Formula  Space group  Functional  Result
V3O4  P2/c  r2SCAN+U  formation energy from the elements -2.4 eV/atom
In4GeSb2Te  I-42m  r2SCAN+rVV10  magnetic moment 0.0 μB/atom